First-principles data

Crystal & Symmetry & Method & Result \\
\hline
Ba₂PtZn & Amm2, #38 & PBEsol & density of states within about 0.2 eV of the Fermi level 0.744 states/eV per atom; mean Fermi velocity 3.601 10⁵ m/s; shear modulus (Hill average) 12.04 GPa; Young's modulus (Hill average) 30.94 GPa; Drude plasma energy (mean over directions) 3.223 eV; resistivity times mean free path, ρλ (mean over directions) 21.09 10⁻¹⁶ Ω m² \\
TaPt & R-3m & r2SCAN & density of states within about 0.2 eV of the Fermi level 0.718 states/eV per atom; mean Fermi velocity 5.810 10⁵ m/s; Drude plasma energy (mean over directions) 6.926 eV; Drude plasma energy (in the basal plane) 7.736 eV; Drude plasma energy (along c) 4.920 eV; resistivity times mean free path, ρλ (mean over directions) 7.453 10⁻¹⁶ Ω m² \\